Computed values

r²SCAN+rVV10, from the optical spectrum gives Pt2Al in Pnma a plasma frequency of the Drude term of 4.18 eV.

r²SCAN+rVV10, from the optical spectrum predicts that CaPtBi in Pnma, no. 62 has a plasma frequency of the Drude term of 3.45 eV.

r²SCAN, from the optical spectrum predicts that KW2O6 in Fm-3m, no. 225 has a plasma frequency of the Drude term of 4.56 eV.

r²SCAN+rVV10, from the optical spectrum gives KBi2Po2 in R-3m, no. 166 a plasma frequency of the Drude term of 3.63 eV.

r²SCAN, from the optical spectrum predicts that Mg2Pd4SnSi in R-3m, no. 166 has a plasma frequency of the Drude term of 6.58 eV.

r²SCAN+rVV10, from the optical spectrum gives Y2C2Se in C2/m, no. 12 a plasma frequency of the Drude term of 4.52 eV.

r²SCAN, from the optical spectrum gives CaGaGe in P63/mmc, no. 194 a plasma frequency of the Drude term of 2.27 eV.

PBEsol, from the optical spectrum gives CaTaN2 in P63/mmc (wavelength: 555, thickness: 200) a plasma frequency of the Drude term of 5.27 eV.

r²SCAN, from the optical spectrum gives YRe2SiC in Cmcm, no. 63 a plasma frequency of the Drude term of 3.30 eV.

r²SCAN, from the optical spectrum predicts that ScNb3S8 in P-3m1 has a plasma frequency of the Drude term of 3.06 eV.

r²SCAN, from the optical spectrum predicts that AgTcO3 in Pm-3m, no. 221 has a plasma frequency of the Drude term of 3.57 eV.

r²SCAN, from the optical spectrum gives Th3Ru2Al4 in P-6, no. 174 a plasma frequency of the Drude term of 2.58 eV.

PBEsol, from the optical spectrum gives Cd8Si25C25 in P3m1 (wavelength: 450, thickness: 10) a plasma frequency of the Drude term of 2.62 eV.

r²SCAN, from the optical spectrum gives Na2Sr2Hg in I4/mmm, no. 139 a plasma frequency of the Drude term of 3.56 eV.

PBEsol, from the optical spectrum predicts that MgPd2Sn2 in P-4m2, no. 115 (wavelength: 633, thickness: 10) has a plasma frequency of the Drude term of 6.17 eV.

PBE, from the optical spectrum gives InSb2Te in R-3m, no. 166 (wavelength: 532, thickness: 10) a plasma frequency of the Drude term of 8.16 eV.